First-principles data

ScRuAl (I4mm)
functional: r2SCAN
elongation of the equilibrium shape: 1
flatness of the equilibrium shape: 1.32
share of the equilibrium shape on its main form of face: 38 %
mean surface energy of the equilibrium shape: 1.80 J/m²
formation energy of a 5 nm particle: -0.455 eV per atom
sphericity of the equilibrium shape: 0.94

Zr3NbN4 (Pm-3m)
functional: r2SCAN
elongation of the equilibrium shape: 1
flatness of the equilibrium shape: 1
mean surface energy of the equilibrium shape: 1.611 J/m²
formation energy of a 5 nm particle: -1.550 eV per atom

Y2O2(O2) (C2/m)
functional: r2SCAN
elongation of the equilibrium shape: 1.14
flatness of the equilibrium shape: 1
share of the equilibrium shape on its main form of face: 58 %
mean surface energy of the equilibrium shape: 1.023 J/m²
formation energy of a 5 nm particle: -3.113 eV per atom
sphericity of the equilibrium shape: 0.84

HfCoGe (Pnma)
functional: r2SCAN
elongation of the equilibrium shape: 1.05
flatness of the equilibrium shape: 1.058
share of the equilibrium shape on its main form of face: 24 %
mean surface energy of the equilibrium shape: 2.00 J/m²
formation energy of a 5 nm particle: -0.392 eV per atom
sphericity of the equilibrium shape: 0.95